- RbBSe3 (P21/c): r²SCAN lattice thermal conductivity along the most conductive direction at 300 K (BTE, r2SCAN) 0.86 W/(m·K)
- GaZnAsS (R3m): r²SCAN lattice thermal conductivity along the most conductive direction at 300 K (BTE, r2SCAN) 20.39 W/(m·K)
- Ag2CdSiTe2Se2 (C2): r²SCAN lattice thermal conductivity along the most conductive direction at 300 K (BTE, r2SCAN) 0.66 W/(m·K)
- TbNdS3 (Pnma): r²SCAN lattice thermal conductivity along the most conductive direction at 300 K (BTE, r2SCAN) 4.08 W/(m·K)
- TaRhO4 (I41md): r²SCAN lattice thermal conductivity along the most conductive direction at 300 K (BTE, r2SCAN) 15.69 W/(m·K)
- AlIn3P4 (I-42m), temperature: 300: r²SCAN lattice thermal conductivity along the most conductive direction at 300 K (BTE, r2SCAN) 35.63 W/(m·K), average lattice thermal conductivity κL at 300 K without isotope scattering (Boltzmann transport equation, r2SCAN) 35.19 W/(m·K), Γ_4ph/Γ_total of heat-carrying phonons at 300 K (r2SCAN, BTE) 15.5 %, MFP below which phonons contribute 50% of κ_lat at 300 K (r²SCAN, BTE) 585.8 nm, κ_lat along the a axis at 300 K from the phonon Boltzmann equation in r2SCAN 35.63 W/(m·K), lattice thermal cond. κ_latt ∥ b (T = 300 K, r2SCAN, Boltzmann eq.) 35.63 W/(m·K)
- GaBe2CuS4 (I-42m): r²SCAN lattice thermal conductivity along the most conductive direction at 300 K (BTE, r2SCAN) 21.30 W/(m·K)
- GaSbS4 (P2/m): r2SCAN+rVV10 lattice thermal conductivity along the most conductive direction at 300 K (BTE, r2SCAN) 8.51 W/(m·K)
- Ga2BiSe4 (P4/nnc): r2SCAN+rVV10 lattice thermal conductivity along the most conductive direction at 300 K (BTE, r2SCAN) 4.73 W/(m·K)
- farringtonite Mg3(PO4)2 (P21/c): r²SCAN lattice thermal conductivity along the most conductive direction at 300 K (BTE, r2SCAN) 9.89 W/(m·K)
- W2InNaO8 (P2/c): r²SCAN lattice thermal conductivity along the most conductive direction at 300 K (BTE, r2SCAN) 5.45 W/(m·K)
- Al2CuAgTe4 (I-4): r2SCAN+rVV10 lattice thermal conductivity along the most conductive direction at 300 K (BTE, r2SCAN) 4.18 W/(m·K)